Simulation summary

Calculations on Ni1 Pd1 Si2 (P4mm) with RPA@r2SCAN yield a ΔE<sub>f</sub> of -0.35 eV/atom.